Within HISS, interstitial oxygen near the interface between amorphous HfO₂ and the underlying amorphous SiO₂ (d = 1.0 Å from interface 2 (a-HfO₂ side), Hf_2O_1 neighbour shell at q = +2, Hf_2Si_1 at q = -2) (remark: one site in one model; the defect moves or rebonds away from this site; not converged with the cell's size; the same calculation in HSE06 missed its lab check) is found to have a transition level above valence band of amorphous HfO2 (0/-2) of 2.82 eV.